First-principles data

At the transition-state theory on optB88-vdW//r²SCAN+rVV10 level, the reaction Ru(EtCp)2 → Ru(EtCp)* + EtCp* (Ru(EtCp)2 = bis(ethylcyclopentadienyl)ruthenium) at a full inhibitor layer of acetic acid (bound by AcOH → C2H3O* + O* + ½ H2; 3.9 per nm²) on Mo (110), bare (1.54 nm² slab cell, gas phase at 10 Pa) (remark: not checked against measurements; a product has no bond to the surface, and might desorb; from a constrained structure, not a true saddle; its electronic state is in doubt; the product can fall back, so it assumes a further step that takes 1 s; the top may be a constrained point on the way into the layer; with estimated vibrations) shows a log10 of the net rate per site in s⁻¹, ignoring competing reactions (150 °C) of -16.4, a log10 of the net rate per site in s⁻¹, ignoring competing reactions (250 °C) of -13.6 and a log10 of the net rate per site in s⁻¹, ignoring competing reactions (350 °C) of -13.1.